First-principles data

formula, symmetry, system, functional, result
TaTi2AlB, P4/mmm, -, HSEsol, lowest zone-center optical phonon frequency (negative if imaginary) 151.6 cm⁻¹
tetragonal CoCu10Ni, I4/mmm, lattice fixed to that of Ir10CoNi, DFT (PBEsol), lowest zone-center optical phonon frequency (negative if imaginary) 65.30 cm⁻¹
tetragonal InMg2Rh3, P4/mmm, -, PET-OMat-S (machine-learned potential), lowest zone-center optical phonon frequency (negative if imaginary) 94.99 cm⁻¹
rhombohedral AlSiTe, R-3m, under +1.5% shear between [1-100] and [0001], rev-vdW-DF2, lowest zone-center optical phonon frequency (negative if imaginary) 43.14 cm⁻¹; average κ_L at 300 K 17.52 W/(m·K); lattice thermal conductivity perpendicular to the c axis at 300 K 25.07 W/(m·K); c-axis lattice thermal conductivity at 300 K 2.425 W/(m·K); average lattice thermal conductivity of the isotopically pure crystal at 300 K 19.44 W/(m·K)
orthorhombic F4Hf, Fdd2, -, r2SCAN meta-GGA, "lowest zone-center optical phonon frequency (negative if imaginary) 73.37 cm⁻¹; relative permittivity ε_r (electronic contribution, averaged over directions) 2.225; mean long-wavelength refractive index 1.492"
orthorhombic ordered TaW0.5Mo1.5, Amm2, -, EAM (force field), lowest zone-center optical phonon frequency (negative if imaginary) 93.21 cm⁻¹
orthorhombic B2CoNi, Amm2, -, r2SCAN meta-GGA, lowest zone-center optical phonon frequency (negative if imaginary) 238.7 cm⁻¹
monoclinic Ag2GeS3, Cc, "+1% biaxial strain in (010), no Poisson relaxation", HSE06 hybrid DFT, lowest zone-center optical phonon frequency (negative if imaginary) 26.77 cm⁻¹